A two-dimensional (2D) nanosheet of SnPtSe4 (in the unit cell of SnPtS4) was studied in HSEsol, where its electron affinity equals 4.53 eV.

A two-dimensional (2D) nanosheet of Al2SeS (in the unit cell of Ga2SeS) was studied in WC (remark: doubtful), where its electron affinity equals 4.07 eV.

A sheet of GaS was studied in PBE+D4, where its electron affinity equals 3.69 eV.

Within PBEsol, a sheet of Sn5S9Se (+2% biaxial strain in its plane) (remark: doubtful) is found to have an electron affinity of 5.35 eV.

Within PBE, a two-dimensional (2D) nanosheet of GeSb2Te4 (GST-124) (remark: doubtful) is found to have an electron affinity of 4.82 eV.

Within PBE, a two-dimensional (2D) nanosheet of Cd2SSe is found to have an electron affinity of 4.39 eV.

Within HSE06@PBE, a two-dimensional (2D) nanosheet of ZrPI (+1% in-plane biaxial strain) (remark: doubtful) is found to have an electron affinity of 4.29 eV.

Within r2SCAN, a two-dimensional (2D) nanosheet of GaP (gallium monophosphide) is found to have an electron affinity of 3.75 eV.

Within revPBE, a two-dimensional (2D) nanosheet of Ti2S3Se (uniaxial strain of -2% parallel to the shortest primitive vector) is found to have an electron affinity of 5.72 eV.

A sheet of ScTeCl (+3.6% uniaxial strain in its plane, at right angles to a shortest lattice vector) was studied in PBEsol, where its electron affinity equals 4.86 eV.

Within LDA, a two-dimensional (2D) nanosheet of BiSbI6 is found to have an electron affinity of 3.89 eV.

Within PBEsol, a sheet of CrI3 (+3% biaxial strain in its plane) is found to have an electron affinity of 4.52 eV.

A sheet of SnS (+3.2% uniaxial strain along a shortest lattice vector, other dimensions held) was studied in HSE06 (remark: doubtful: the k-points may have missed a band edge, or a crossing of bands), where its electron affinity equals 3.10 eV.

Within r2SCAN, a two-dimensional (2D) nanosheet of GeTe (germanium(II) telluride) is found to have an electron affinity of 3.31 eV.

A two-dimensional (2D) nanosheet of CdSnO2 was studied in LDA (remark: doubtful), where its electron affinity equals 3.19 eV.

Within PBE, a two-dimensional (2D) nanosheet of AlBr3 (aluminium bromide) (in the unit cell of IrBr3) is found to have an electron affinity of 2.91 eV.

A two-dimensional (2D) nanosheet of WMoO6 (+2.4% in-plane biaxial strain) was studied in PBE (remark: doubtful), where its electron affinity equals 6.55 eV.

Within LDA, a sheet of Cu2MnBr6 is found to have an electron affinity of 5.81 eV.

Within r2SCAN, a sheet of Sb2SeTe2 (-0.8% biaxial strain in its plane) (remark: doubtful) is found to have an electron affinity of 3.94 eV.

Within LAK, a sheet of MoSSe (remark: doubtful) is found to have an electron affinity of 4.73 eV.

Within r²SCAN+rVV10, a two-dimensional (2D) nanosheet of PtZrS4 is found to have an electron affinity of 4.90 eV.

Within HSE06, a sheet of Cu2ReBr6 is found to have an electron affinity of 4.81 eV.

Within HSE06, a two-dimensional (2D) nanosheet of MoS3 (molybdenum(VI) sulfide) (uniaxial strain of -0.75% parallel to the shortest primitive vector) (remark: doubtful: the cells may differ in a second way, such as a distortion that only some of them made, so their differences needn't come from the stated change) is found to have an electron affinity of 5.12 eV.

Within HSE06, a two-dimensional (2D) nanosheet of ZrSe2 (zirconium(IV) selenide) is found to have an electron affinity of 4.94 eV.